Calculated properties

Calculations on an O atom (neighbours Ga at 1.89 Å (which has 4 O), Zn at 1.98 Å (4 O), Zn at 2.15 Å (5 O); H at 2.23 Å; 2.23 Å from the defect) with the most spin in its sphere at interstitial H (charge 0; as H on metal; nearest metals Zn at 1.7 Å, Ga at 2.2 Å, Zn at 2.8 Å, Ga at 2.8 Å and Ga at 3.0 Å) in non-crystalline InGaZnO₄ with LAK on r²SCAN geometries (remark: a learned potential made the glass; this form is never the stable one in HSE06) yield a local s spin magnetization inside the PAW sphere of 0.008 electrons and a p-orbital spin population in the atom's PAW sphere of 0.245 electrons.